First-principles data

We ran DFT-r2SCAN on Zn/O co-substituted B1-GaN (Zn on 2.08% of cation sites, O on 2.08% of anion sites) (unstressed, disorder represented by a single Ga<sub>47</sub>ZnN<sub>47</sub>O quasirandom cell) (remark: the same calculation in r2SCAN+rVV10 missed its lab check) and found that its total energy difference with respect to the wurtzite phase is 925.2 meV per formula unit.